Simulation summary

Formula; Symmetry; Case; Functional; Remark; Substitution energy [eV]
WHfN2; #187; Cl dopant on a N site, on 1 of 18 sublattice sites; DFT (PBE); -; 5.28
Mg2ZnO3; P-3m1; Bi substituting for Mg (site 3 of 3), 1 in 16; PET-OMat-S (machine-learned potential); -; 7.08
AlIn3PAs3; #156; Cd dopant on an In site (site 3 of 3), on 1 of 12 sublattice sites; DFT (PBEsol); -; 0.73
Ta2Si3C5; #8; N dopant on a C site (site 2 of 5), on 1 of 15 sublattice sites; DFT (PBE); -; -1.23
V3Al; Pm-3n; Pb substituting for Al, 1 in 8; r2SCAN+rVV10; doubtful: it includes the strain energy of another functional's geometry; 1.38
Hg4Te3Se; #215; Sb dopant on a Se site, on 1 of 4 sublattice sites; vdW-DF-cx; doubtful: it includes the strain energy of another functional's geometry; 1.11
Li2PdAl; F-43m; Ge substituting for Al, 1 in 8; BLYP; doubtful: it includes the strain energy of another functional's geometry; 0.19
CdZn5O6; Pmm2; Cu substituting for Zn (site 1 of 3), 1 in 10; vdW-DF-cx; doubtful: it includes the strain energy of another functional's geometry; 2.69